- Y2AsTe in R-3m: LDA V/N 25.4 Å³ per atom
- Fe3Co3PdNi5 in Pmm2, under 4 GPa: PET-OMat-S (machine-learned potential) V/N 11.1 Å³ per atom
- Nb5Ag in Cmmm: PBEsol V/N 17.3 Å³ per atom
- C4H4As8 in P21/c, at 4 GPa: r2SCAN+D3(BJ)-ATM V/N 15.1 Å³ per atom